crystal  space group  theory  result
CoIn2Se4  I-42m  HSE06  calculated energy band gap 1.99 eV
AgAuSe4  P21/m  r2SCAN+rVV10  Pugh's ductility index (B/G) 2.09; longitudinal acoustic velocity 2.92 km s⁻¹; speed of sound (transverse waves) 1.58 km s⁻¹; mean sound speed 1.76 km s⁻¹; Debye temperature TD 183 K; minimum lattice thermal conductivity 0.41 W/(m K)